r2SCAN+rVV10 run on LiCuS in Ibam, #72 finished: magnetization M = 0.00 μ_B/atom